{"formula": "Rb2KTaO8", "sg": "I-42m, no. 121", "xc": "PBEsol", "remark": "doubtful", "hole effective mass mh* harmonically averaged over directions [m0]": 3.882}
{"formula": "MnFe2Co", "sg": "Cmmm", "case": "+3% biaxial strain in the (100) plane", "xc": "PBEsol", "N(E) within ~0.2 eV of EF [states/eV per atom]": 1.145, "average electron speed at the Fermi level [10⁵ m/s]": 2.547, "degree of spin polarisation around EF [%]": 13.89, "highest spin magnetic moment among all atomic sites [μB]": 2.413, "half-trace of the in-plane stress tensor (compression negative) [GPa]": 8.466}